At the RPBE//r2SCAN+rVV10 level, the etch step (*O)3SiCl + HF(g) → (*O)2SiClF + *OH (HF breaking the Si-O back bond) on α-cristobalite SiO2(101) with 4.9 Cl per nm² (1.63 nm² cell) (remark: not checked against measurements) shows an E_ads of the reactant (negative if bound) of 0.13 eV, a product energy relative to the separated reactants of 1.18 eV and a net energy change from non-interacting reactants to product at the preferred site among those tested of 0.08 eV.